Computed values

Calculations on monoclinic Ag3In2GaSe6 (C2/m, monoclinic) with r2SCAN yield a volume of 21.9 Å³/atom. With PET-OMat-S (machine-learned potential), we obtain for monoclinic Ga3Al3Sb2PAs3 (Cm, monoclinic) a volume of 25.1 Å³/atom. Calculations on triclinic ZnAl2SeTe3 (P1, triclinic) with vdW-DF2 yield a volume of 32.7 Å³/atom. Calculations on triclinic SrCa3Al4O10 (P1, triclinic) with r2SCAN yield a volume of 11.6 Å³/atom.